hybrid DFT (HSE06) gives the point defect Cd_Ag in Ag2 Ca4 Ga1 Zn1 [#166] (1 out of 8) an energy of substitution of -0.22 eV.
WC predicts that Hf1 Se2 Sn1 Te2 [#12] has a V/N of 28.6 A^3/atom.
rVV10 gives a neutral W vacancy in W2MoVTe8 [Imm2] (24-atom cell) an average DOS within approximately ±0.4 eV of the Fermi level of 0.640 states/eV per atom, a spin polarization ratio near the Fermi energy of -7.42 %, a net spin magnetic moment per cell of 1.461 Bohr magnetons and a largest local spin magnetic moment μ_spin of 0.732 Bohr magnetons.
DFT (PBEsol) predicts that the (11-20) surface plane of Fe1 Ir2 Pd1 [#160] (8.1-Å-thick slab) has a WF of 4.80 eV.
DFT (r2SCAN) predicts that the (11-20) surface of Ce2N2Se [P-3m1] (3.9 Å film) has an electron affinity (EA) of 3.16 eV.
optB86b-vdW gives the point defect Cd_Al (11-fold site) in Al8 Ni6 Zn1 [#148] (1 out of 16) an average DOS within approximately ±0.4 eV of the Fermi level of 0.353 states/eV per atom.
DFT (r2SCAN) gives Ga3 Pd1 Sc4 [#25] a lattice parameter a of 3.521 angstrom, a unit-cell edge length b of 4.194 angstrom and a cell length c of 10.47 angstrom.
DFT (r2SCAN) gives the (001) surface plane of Co4 Ni8 Pt1 [#12] (10.2-Å-thick slab) a surface energy γ of 2.72 J m⁻².
DFT (r2SCAN) predicts that Li substituting for Pd in Pd3Au3Ga2 [P-62m] (1 in 9) has an energy of substitution of -0.21 eV.
MACE-MPA-0 (machine-learned potential) predicts that Sb substituting for Ge in Ca5GaGe2 [I4/mcm] (1 in 8) has an energy of substitution of -0.52 eV.
HISS+SOC predicts that the (11-20) surface plane of barium hexafluorotitanate [#166] (14.8-Å-thick slab) (remark: doubtful: it includes the strain energy of another functional's geometry) has a surface energy γ of 0.20 J m⁻².
SevenNet-0 (machine-learned potential) gives Al1 Au3 Pd1 [#12] an E_f of -0.34 eV/atom.
DFT (r2SCAN) predicts that Al2 Ni2 Pt1 Ru1 [#99] has an E_f of -0.43 eV/atom.
mBEEF predicts that the point defect P_Te (site 2 of 2) in S2 Se1 Sn6 Te3 [#12] (1 out of 9) (remark: doubtful: it includes the strain energy of another functional's geometry) has an energy of substitution of 0.57 eV.
DFT (PBEsol) gives a neutral S vacancy (site 2 of 3) in Na5InS4 [P21/m] (40-atom cell, from the pure elements) a formation energy E_f of 2.56 eV.
r2SCAN+rVV10 gives Ba1 Co3 Ni1 O8 [#166] a largest local spin magnetic moment μ_spin of 0.278 Bohr magnetons.
HSEsol predicts that the (10-10) surface of Ca2LaGa6 [P6/mmm] (6.4 Å film) has an average DOS within approximately ±0.2 eV of the Fermi level of 0.714 states/eV per atom.
optPBE-vdW predicts that the point defect Li_Sn (next to 3 S and 3 Te) in Ge2 S1 Sn1 Te2 [#6] (1 out of 4) has a calculated width of the largest electronic gap close to EF of 0.515 eV and a calculated E_gap (HOMO-LUMO) of 0.000 eV.
mBEEF predicts that Ca1 O6 Pb2 Ru1 [#14] has a calculated band gap Eg of 0.00 eV.
BEEF-vdW gives the point defect In_Al (10-fold site) in Al2 Ni1 [#139] (1 out of 20) an average DOS within approximately ±0.4 eV of the Fermi level of 0.387 states/eV per atom.
HISS gives Fr2 I6 Th1 [#164] a calculated band gap Eg of 4.39 eV.
r2SCAN+SOC predicts that Au2 Nb1 Zn3 [#123] has an average DOS within approximately ±0.4 eV of the Fermi level of 0.386 states/eV per atom.
MS-PBEl predicts that a nanosheet of Mo2 Nb2 S10 W1 has a WF of 5.87 eV.
hybrid DFT (HSE06) gives the point defect Ni_Pt in Ir1 Pt2 Ti1 [#123] (1 out of 16) an average DOS within approximately ±0.4 eV of the Fermi level of 0.407 states/eV per atom.